Computed values

GGA-PBEsol run on NaZnSeH (R-3m), -0.75% biaxial strain in the (11-20) plane finished: frequency of the lowest Γ-point optical mode (negative values denote imaginary frequencies) = 49.50 1/cm, average high-frequency dielectric constant = 5.242, directionally averaged long-wavelength refractive index = 2.289
HSE run on Zr4Fe2Ni2Bi3Sb (C2) finished: frequency of the lowest Γ-point optical mode (negative values denote imaginary frequencies) = 75.82 1/cm
HSE run on Ta2Ti3Mn (R-3m) finished: frequency of the lowest Γ-point optical mode (negative values denote imaginary frequencies) = 130.9 1/cm
r²SCAN run on CaBi2ZrO6 (R3), at 3 GPa finished: frequency of the lowest Γ-point optical mode (negative values denote imaginary frequencies) = 76.98 1/cm, average high-frequency dielectric constant = 5.251, directionally averaged long-wavelength refractive index = 2.291, optical birefringence (extraordinary minus ordinary) = -0.074
r²SCAN+D3(BJ) run on Hf2SnSSe5 (Cm), +1% uniaxial strain along [010] finished: frequency of the lowest Γ-point optical mode (negative values denote imaginary frequencies) = 46.41 1/cm
HSE run on BaPdZn2 (R-3m) finished: frequency of the lowest Γ-point optical mode (negative values denote imaginary frequencies) = 46.78 1/cm
r²SCAN run on Ba3V2O8 (R-3m), -1.5% uniaxial strain along [1-100] finished: frequency of the lowest Γ-point optical mode (negative values denote imaginary frequencies) = 41.42 1/cm, average high-frequency dielectric constant = 3.692, directionally averaged long-wavelength refractive index = 1.921
PET-MAD-S 1.6 (machine-learned potential) run on Ca2CuN2 (I4/mmm) finished: frequency of the lowest Γ-point optical mode (negative values denote imaginary frequencies) = 170.6 1/cm
r²SCAN run on LiO (C2/m) finished: frequency of the lowest Γ-point optical mode (negative values denote imaginary frequencies) = 215.2 1/cm, average high-frequency dielectric constant = 2.679, directionally averaged long-wavelength refractive index = 1.637
rVV10 run on Bi2SSe2 (C2/m) finished: frequency of the lowest Γ-point optical mode (negative values denote imaginary frequencies) = 34.02 1/cm
GGA-PBEsol run on ordered MgZn0.5Cd0.5PtO4 (Imm2), -1% uniaxial strain along [010] finished: frequency of the lowest Γ-point optical mode (negative values denote imaginary frequencies) = 107.3 1/cm
r²SCAN run on BeHgZn2S4 (I-42m) finished: frequency of the lowest Γ-point optical mode (negative values denote imaginary frequencies) = 61.12 1/cm